Calculations on an O atom (bonded to 3 Ga; 2.68 Å from the defect) at an O vacancy holding one H (charge +1; as H on metal; the missing O was bonded to 3 Ga; nearest metals Ga at 1.6 Å, Ga at 2.1 Å, Ga at 2.7 Å, Ga at 2.8 Å and In at 3.3 Å) in amorphous InGaZnO4 cooled from the melt at 3 K/ps with r²SCAN (remark: such values missed their lab check; a learned potential made the glass; includes a lasting rearrangement of the glass) yield an oxygen-17 quadrupolar coupling C_Q of 4.94 MHz and a quadrupole asymmetry parameter η of 0.68.